First-principles data

Q: What does r²SCAN give for Y4AuC2 (Cmcm)?
A: The mean Bader basin volume (Y) is 16.6 Å³, the mean Bader basin volume (Au) is 36.4 Å³ and the mean Bader basin volume (C) is 21.6 Å³.